baddeleyite-type HfO₂, molybdenum atom occupying a hafnium lattice site (Mo_Hf), defect charge of +2 / DFT-PBEsol / dNN(Mo–O): 1.85 Å / k_stretch(Mo–O) for the nearest O: 14.1 eV/Å² / interatomic distance r_Mo–O (2nd nearest O): 1.87 Å / radial Mo–O force constant kr (2nd closest neighbouring O atom): 11.1 eV/Å² / Mo–O distance (3rd nearest O atom): 1.97 Å / spring constant for stretching between molybdenum and the 3rd closest oxygen atom: 6.2 eV/Å²